First-principles data

Q: What does r2SCAN meta-GGA give for GdCr₂Al₂₀ (Fd-3m, no. 227) (remark: metallic, and in good metals electrons carry most of the heat)?
A: The K/G is 1.55, the longitudinal sound velocity is 6.91 km/s, the shear wave velocity is 4.06 km/s, the mean sound speed is 4.50 km/s, the θ_Debye is 531 K and the minimal lattice thermal conductivity (k_min) is 1.3 W/mK.

Task: estimate the r2SCAN meta-GGA result for Ca₃NiGa₂ (Pnma, no. 62).
Answer: cell volume per atom 25 A^3/atom

Q: What does r2SCAN meta-GGA give for Y6Co2Ir (C2/m)?
A: The partial DOS of Y 4d states at E_F per eV and Y atom is 0.59, the partial DOS of Co 3d states at E_F per eV and Co atom is 0.47 and the partial DOS of Ir 5d states at E_F per eV and Ir atom is 0.15.

Q: What does r2SCAN meta-GGA give for Ti5CuIn4 (P4/mmm)?
A: The electric field gradient (EFG) V_zz at copper nuclei is -2.95 ×10²¹ V/m², the EFG asymmetry parameter η at the Cu site is 0.00, the Cu quadrupolar coupling magnitude is 15.7 MHz and the position of the highest-frequency peak in the copper NQR spectrum is 7.84 MHz.

Q: What does r2SCAN meta-GGA give for Sc₈P₃OS₄ (R-3m, no. 166)?
A: The resistivity–mean free path product along the worst axis is 23.0 ×10⁻¹⁶ Ω m².

Task: estimate the r2SCAN meta-GGA result for Co₃GaAl₂ (P4/mmm, no. 123).
Answer: G-modulus 124 GPa, Young's modulus 301 GPa, negative ratio of transverse to axial strain 0.22, density 7.24 g/cm³, hydrostatic bulk modulus 176 GPa and universal anisotropy index A^U 0.25

Q: What does r2SCAN meta-GGA give for Sc₂NSe (R-3m, no. 166)?
A: The absorptive part of the interband relative permittivity at 0.5 eV is 0.00, the absorptive part of the interband relative permittivity at 0.75 eV is 0.41, the absorptive part of the interband relative permittivity at 1 eV is 8.2, the absorptive part of the interband relative permittivity at 1.25 eV is 5.1, the absorptive part of the interband relative permittivity at 1.5 eV is 3.1 and the absorptive part of the interband relative permittivity at 2 eV is 5.5.

Q: What does r2SCAN meta-GGA give for Mg₃CuIn (C2/m, no. 12)?
A: The partial DOS of Cu 3d states at E_F per eV and Cu atom is 0.053, the partial DOS of In 5s states at E_F per eV and In atom is 0.11 and the partial DOS of In 5p states at E_F per eV and In atom is 0.48.

Task: estimate the r2SCAN meta-GGA result for Ac2Au4ZnSi3 (P-4m2).
Answer: electronic density of states at the Fermi level N(E_F) 0.37 per eV per atom

Task: estimate the r2SCAN+rVV10 result for PuSeI (Pmmn, no. 59).
Answer: Bader volume averaged over Pu sites 22.2 Å³, Bader volume averaged over Se sites 36.6 Å³ and Bader volume averaged over I sites 51.5 Å³

Task: estimate the r2SCAN+rVV10 result for K₃Y₃TeS₈ (R-3m, no. 166).
Answer: density of states effective mass for electrons 1.4 m₀, N_c at 300 K 4.1e+19 per cm³, energy separation to the next conduction band 0.60 eV, m_h* 1.2 m₀, hole density-of-states effective mass 5.3 m₀ and hole effective density of states (Nv) at 300 K 3e+20 per cm³

Q: What does r2SCAN meta-GGA give for Mg₂ZnSn₂ (Ibam, no. 72)?
A: The L* value is 84, the colour parameter a* is -4, the CIE 1976 b* coordinate is -6 and the chroma (C*_ab) is 7.